Simulation summary

NiV2Se4 (C2/m) was studied in HSE06 (remark: doubtful: it includes the strain energy of another functional's geometry), where its enthalpy of formation equals -0.69 eV per atom. Cd3ZnSe4 (I-42m) was studied in PBEsol, where its enthalpy of formation equals -0.59 eV per atom. Within PBEsol, Ni4CuSe8 (F-43m) is found to have an enthalpy of formation of -0.28 eV per atom. Within r²SCAN-L, Bi4Sb2Se4S2Te3 (P-1) (remark: doubtful: it includes the strain energy of another functional's geometry) is found to have an enthalpy of formation of -0.28 eV per atom. Within LDA, Mo2RhNi (I4/mmm) (remark: doubtful: it includes the strain energy of another functional's geometry) is found to have an enthalpy of formation of -0.08 eV per atom. FePd8 (I4/mmm) was studied in HSE06 (remark: doubtful: it includes the strain energy of another functional's geometry), where its enthalpy of formation equals -0.23 eV per atom. Within PET-OMat-S (machine-learned potential), HgSb2 (I41/amd) is found to have an enthalpy of formation of 0.12 eV per atom. Within PET-OMAD-S (machine-learned potential), CuAu3Ag2In4Sn2 (Fmm2) is found to have an enthalpy of formation of -0.09 eV per atom. Sn2SiGe2 (C2/m) was studied in PBEsol, where its enthalpy of formation equals 0.14 eV per atom. Within r2SCAN, SnGe4Si (Cm) is found to have an enthalpy of formation of 0.05 eV per atom. Within HSE06, Zr2N2O (I4/mmm) is found to have an enthalpy of formation of -2.27 eV per atom. BaCu4As2 (R-3m) was studied in r2SCAN, where its enthalpy of formation equals -0.40 eV per atom. MnFe6Co7 (P2/m) was studied in HSE06 (remark: doubtful: it includes the strain energy of another functional's geometry), where its enthalpy of formation equals -0.18 eV per atom. Eu4NiPtCu2Al8 (Cm) was studied in SevenNet-l3i5 (machine-learned potential), where its enthalpy of formation equals -0.54 eV per atom. Within TM, HfTa2Se6 (C2/m) (remark: doubtful: it includes the strain energy of another functional's geometry) is found to have an enthalpy of formation of -0.99 eV per atom. Cu3Zn (Pm-3m) was studied in MACE-MPA-0 (machine-learned potential), where its enthalpy of formation equals -0.07 eV per atom. Experiment gives Cu3Zn (phase not stated) a formation enthalpy of -30.1 kJ/mol, or -0.0781 eV/atom (298 K).